According to r2SCAN+rVV10, the reaction Al(CH3)3(g) → Al(CH3)2* + CH3* (dissociative adsorption; Al(CH3)2 goes to the N atom and CH3 to the In atom) at two bonded surface atoms (bare In and bare N) on InN(11-20) surface without adsorbates (1.40 nm² slab cell) (remark: not checked against measurements) has a ΔE_ads before reaction (negative if bound) of -2.81 eV and a reaction energy relative to the separated reactants of -2.56 eV.
At the PBEsol (partly with r2SCAN force constants) + T-matrix and Boltzmann transport level, an interstitial Mg atom in rutile SnO2 (P42/mnm) (charge +2, defect conc. 1E20 cm-3, w/o free-carrier scattering) (remark: the same calculation in r2SCAN missed its lab check on dopants that give free carriers; the defect's scattering is probably a little low) shows a lattice thermal conductivity perpendicular to the c axis at 300 K of 22.6 W/(m·K) and a phonon thermal conductivity parallel to the c-axis at T = 300 K of 34.7 W/(m·K).
According to LDA on r2SCAN+rVV10 geometries, a slab model of the monoclinic Hf0.5Zr0.5O2 (-111) surface (P21/c, free-standing, 6 cation layers) (alternating Hf and Zr layers, bare, 1 Zn and 1 V_O per 44 Å² cell with Zn substituted for Hf, dopants in the second cation layer) (remark: not checked against measurements) has a Zn substitution energy, wurtzite ZnO in, monoclinic HfO2 out of 1.821 eV per Zn and a change in the vacuum level difference across the slab relative to the undoped slab (surface closer to the dopants minus surface farther away) of -0.04 eV.
At the r2SCAN ΔSCF on r2SCAN+rVV10 geometries level, a C atom (bonded to 2 H, O and C) of intact adsorbed EtOH on AlN(0001), with three F for every four top Al atoms (coverage 1.00 per nm²) (remark: its lab check passed, but had no case like this; the slab has an unscreened polarization field; the slab's own field lowers the top's lines by roughly 0.55 eV against the substrate's; a bond of the surface opens) shows a binding energy Eb of the carbon 1s level with respect to the vacuum level of the surface without adsorbates (calibrated to one measured line) of 292.63 eV.
At the RPBE on r2SCAN geometries level, Pd diffusion by exchange with a vacancy in cubic NiSi2 (Fm-3m) (substitutional on the Si site, paired with V_Si) (remark: the same calculation in r2SCAN missed its lab check; a lower, disordered structure isn't counted; may not be converged with the cell's size) shows a Q at fixed vacancy concentration of 1.61 eV.
At the HISS level, interstitial H near the interfaces of the ZrO2/SiO2/Si(001) structure (amorphous SiO2 at its second interface with ZrO2 (interface 3), 2.7 Å into the SiO2, with 1 O bond(s) at charge +1 and 1 Si bond(s) at charge -1) (remark: one site in one model; the same calculation in HSE06 missed its lab check) shows a Fermi energy relative to the Si VBM at which charge states +1 and -1 are equally stable of 0.94 eV.
At the ωB97M-V/SMD//B3LYP-D4 level, the second saddle point on the path by which F⁻ cleaves the Ge–O bond of the SiGe model compound GeH(SiH3)2-OH in water (3 further explicit waters, etchant at 1 mol/L, associative path; at this point: Ge-O breaks and 2 H transfers) shows a Wiberg bond order (WBO) of the germanium–oxygen bond to the leaving group of 0.15, a charge of the central Ge in Knizia's intrinsic atomic orbital scheme of 0.53 e and an IAO atomic charge on the departing O atom of -0.76 e.
According to rev-vdW-DF2, the band of the O-H stretch of weakly hydrogen-bonded OH bonded to Si (the lower in wavenumber of 2 such; one mode per cell) at the reacting site after the step Mg-O-H* + HfCl4 → Mg-O-HfCl3* + HCl (earlier: MgCp2 binds at O-H and loses Cp as CpH, then H2O replaces the grafted group's Cp with OH, releasing CpH) on SiO2(101) (α-cristobalite, 4.9 single silanols/nm²) (lateral cell size 1.6 nm²) (remark: not checked against measurements; the product may have lower forms) has an IR band intensity per simulation cell (electric field along the surface normal) of 230 km/mol.
According to PBEsol on r2SCAN geometries, Zn on Ti's site in TiSi2 (Cmcm) (remark: not checked against measurements) has a solution energy of Zn relative to bulk Zn and bulk Ti of 4.16 eV.
According to HSE06 (partly with r2SCAN force constants) + T-matrix and Boltzmann transport, substitutional Ni on the Ga site in monoclinic Ga2O3 (octahedral Ga site, +1 charge state, free-carrier scattering neglected, defect concentration 1×10²⁰ cm⁻³) (remark: the same calculation in r2SCAN missed its lab check on dopants that give free carriers; the defect's scattering is probably a little low; the change in the bonds probably reaches beyond the atoms calculated) has an average defect scattering rate of 1.5 THz phonons from the force-constant difference alone of 0.59 ns⁻¹, an average defect scattering rate of 2 THz phonons from the force-constant difference alone of 2.4 ns⁻¹, an average defect scattering rate of 3 THz phonons from the force-constant difference alone of 10 ns⁻¹, an average defect scattering rate of 4 THz phonons from the force-constant difference alone of 37 ns⁻¹ and an average defect scattering rate of 6 THz phonons from the force-constant difference alone of 53 ns⁻¹.
According to r2SCAN meta-GGA, Ge-site-doped SiGe (F-43m) with 7.3×10²⁰ Se atoms per cm³ (3.12% of that sublattice) (ordered alloy, neutral dopants in a periodic supercell, undoped r2SCAN lattice parameters, -43m site symmetry) (remark: not checked against measurements) has an average Se nearest-neighbor distance of 2.554 Å, a Se displacement from the substitutional site of 0.00 Å and an avg. NN bond length of the replaced host atom (undoped) of 2.402 Å.
According to r2SCAN meta-GGA, an O atom (neighbours Ga at 1.82 Å (which has 4 O), In at 2.13 Å (5 O), In at 2.15 Å (6 O); 3.06 Å from the defect) at interstitial H (charge -1; as H on metal; nearest metals In at 1.9 Å, In at 2.0 Å, Ga at 2.7 Å, In at 3.1 Å and Zn at 3.2 Å) in In-Ga-Zn oxide (amorphous, 2:3:1 metal atomic ratio) (remark: such values missed their lab check; a learned potential made the glass; usually not the lowest form at this charge; includes a lasting rearrangement of the glass) has a C_Q (e²qQ/h) of ¹⁷O of 4.84 MHz and a quadrupole asymmetry parameter η of 0.40.
According to LAK on r2SCAN geometries, an O atom (bonded to 3 In and 1 Zn; 3.60 Å from the defect) at an O vacancy holding one H (charge -1; as H on metal; the missing O was bonded to 1 In and 3 Zn; nearest metals Zn at 1.6 Å, Zn at 1.9 Å, In at 2.1 Å, Zn at 2.5 Å and Zn at 3.1 Å) in amorphous In-Zn mixed oxide with a molar In-to-Zn ratio of 1:5 (remark: such values missed their lab check; a learned potential made the glass; it may ionize in a larger cell; metals trap two of the electrons, and in HSE06 such forms are almost never as stable as charge +1) has a C_Q (e²qQ/h) of ¹⁷O of 2.76 MHz.
At the HSE06 on r2SCAN geometries level, an extra Rh atom in organosilicate glass (SiCOH) with one methyl group to three Si (charge 0, mean over cells) (remark: not checked against measurements; the glass is a bond-switching model) shows a barrier to diffuse 10 Å from its lowest-energy site of 1.40 eV.
According to r2SCAN on HSE06 geometries, a defect pair of substitutional Nb on the Hf site and substitutional Lu on the Hf site in baddeleyite-type HfO2 (charge -1, spin 1/2, about C1 symmetry, nucleus: Hf with 7 O at 2.01 to 2.27 Å, 3.4 Å from the atom with the most spin) (remark: hardly checked against measurements for such a metal; the isotropic part lacks core polarization) has an isotropic component of the ¹⁷⁷Hf hyperfine tensor of 4.83 MHz and a dipolar ¹⁷⁷Hf hyperfine coupling constant T (A∥ = a_iso + 2T) of 0.49 MHz.
According to non-spin-polarized r2SCAN+rVV10//rev-vdW-DF2 in VASP, the reaction Pt(Cp)* → Pt* + (Cp)* on Pt(111) (remark: the same calculation in rev-vdW-DF2 missed its lab check; these minima needn't be the lowest) has a forward activation energy from the local minimum immediately preceding the transition state of 0.339 eV and a reverse barrier from the local minimum just after the transition state of 0.215 eV.
At the r2SCAN meta-GGA level, substitutional Ti on the Ru sublattice at the Σ7 (321)/[-111] STGB in CsCl-type RuAl (solute coverage of one atom per 1.00 nm²) (remark: not checked against measurements; the host has moments that may be an artifact) shows a Rice-Wang strengthening energy per solute atom (positive = strengthening, negative = embrittling), solute in its most stable site on either fracture surface of -0.24 eV, a W_sep(segregated) − W_sep(clean), solute at the lowest-energy site on either fracture surface of -0.04 J m-2 and an energy to transfer the solute from a substitutional site in bulk RuAl to its most stable site on either fracture surface of -0.85 eV.
At the r2SCAN+rVV10 level, Mg/W co-doped rocksalt GaN with 12.5% Mg and 4.17% W on the cation sites (fully relaxed, single Ga40Mg6W2N48 SQS) shows an effective CN of N of 5.8 and a mean bond distance of N to its bonded neighbours of 2.108 Å.
According to HSE06 on r2SCAN geometries, an In atom (neighbours O at 2.07, 2.07, 2.11, 2.19 and 2.22 Å; nearest metal Zn at 3.06 Å; 2.64 Å from the defect) at interstitial H (charge +1; as a hydroxyl; nearest metals In at 2.6 Å, Ga at 2.7 Å, In at 2.7 Å, In at 2.8 Å and In at 2.8 Å) in In-Ga-Zn oxide (amorphous, 3:1:1 metal atomic ratio) (remark: such values missed their lab check, which had only other elements; a learned potential made the glass) has a C_Q(¹¹⁵In) of -190 MHz and a quadrupole asymmetry parameter η of 0.20.
At the r2SCAN meta-GGA level, a defect pair of an interstitial H atom and substitutional Ti on the Hf site in zircon-type HfSiO4 (charge state +1) (remark: such values missed their lab check) shows an initial-state O 1s core-level binding-energy shift relative to the perfect crystal (single atom 2.9 Å from the defect center, lower value of the 2 inequivalent sites at that distance) of 0.49 eV, an initial-state O 1s core-level shift (CLS, binding-energy scale) from pristine bulk for one atom in the shell 2.9 Å from the defect center, higher in value of the shell's 2 site classes of 0.93 eV, an O 1s EB(defective) − EB(pristine) in the initial-state picture for an atom 3.0 Å from the defect centre of 0.53 eV, an O 1s EB(defective) − EB(pristine) in the initial-state picture for an atom 3.2 Å from the defect centre of 0.35 eV, an O 1s EB(defective) − EB(pristine) in the initial-state picture for an atom 3.5 Å from the defect centre of 0.42 eV and an O 1s EB(defective) − EB(pristine) in the initial-state picture for an atom 3.7 Å from the defect centre of 0.54 eV.
At the HSE06 hybrid DFT level, an O atom (bonded to 2 Si at 1.69 to 1.74 Å, 1 Hf at 2.58 Å and 1 Zr at 2.61 Å; 3.3 Å from the defect's centre; 0.3 Å into the amorphous SiO2 from the interface) at an O vacancy with added Cl (charge +3; 0.5 Å into the amorphous SiO2 from the interface) in a stack of (100)-oriented orthorhombic Hf0.5Zr0.5O2 on amorphous SiO2 (remark: one small model of the interface; the alloy is an ordered stand-in) shows a ground-state IAO charge of O of -0.89 e.
At the CCSD(T) with measured sublimation enthalpies level, the reaction Ir(EtCp)(chd)(g) + 39/4 O2(g) → Ir(s) + C6H6(g) + 7 CO2(g) + 11/2 H2O(g) (chd: 1,3-cyclohexadiene) shows a ΔH(298 K) of reaction of -43.10 eV.
At the r2SCAN+rVV10 level, monoclinic (P21/c) HfO2 with S on 1.56% of the anion sites (Hf32O63S supercell, cell shape and volume relaxed to zero stress) shows an effective CN of Hf of 6.7, a mean bond distance of Hf to its bonded neighbours of 2.132 Å, an effective CN of O of 3.4, a mean bond distance of O to its bonded neighbours of 2.130 Å, an effective CN of S of 3.2 and a mean bond distance of S to its bonded neighbours of 2.445 Å.
At the r2SCAN+rVV10 level, a top Al atom (originally bonded to 6 F) carrying 2 Me2amd (the surface has 2 F fewer; Me2amd = N,N'-dimethylacetamidinate) on 6-coordinate surface site on α-AlF3(01-12) (lateral cell area of 1.92 nm²) (remark: a state may be metastable) shows a Bader charge on Al of 2.61 e, a total Bader charge of the ligands of -1.51 e, a distance the Al atom is displaced outwards of 0.25 Å, a shortest surface bond of the Al atom of 1.79 Å and a number of remaining Al–surface bonds of 4.